{"formula": "ScNiCu", "sg": "I4mm", "xc": "r2SCAN", "average DOS within approximately ±0.4 eV of the Fermi level [states/eV per atom]": 0.683}
{"formula": "BaMnGa₃", "sg": "P4/mmm", "xc": "HSE06", "calculated HOMO-LUMO gap [eV]": 0.000, "maximum local spin moment [Bohr magnetons]": 3.298}
{"formula": "Mn₂AlSi", "sg": "I4/mmm", "case": "(100) surface, slab thickness = 3.7 Å", "xc": "r2SCAN+rVV10", "vacuum work function [eV]": 4.35}
{"formula": "ordered Al₀.₆₂₅In₀.₁₂₅Ga₀.₂₅Te₀.₅Se₀.₅", "sg": "Pm", "xc": "rev-vdW-DF2", "hole eff. mass (directional harmonic avg.) [m_0]": 0.215, "alloy formation enthalpy from the R3m parent compounds In₃GaTe₂Se₂ and Al₃GaTe₂Se₂ [meV per atom]": -0.674}